Calculated properties

formula  space group  case  method  remark  density of states within about 0.4 eV of the Fermi level [states/eV per atom]
Zr2NbSe6  -  I substituting for Se (next to 1 Nb and 2 Zr) in a sheet, 1 in 18  GGA-PBEsol  -  0.469
In<sub>5</sub>AgMg<sub>4</sub>  No. 123  -  WC  -  0.376
Au3InSnBi  No. 146  -  DFT-LDA  -  0.415
pyrochlore V<sub>2</sub>Y<sub>2</sub>O<sub>7</sub>  -  -  r²SCAN  doubtful: the average over energy may be far from the value at the Fermi level itself, and can even change the other way  0.229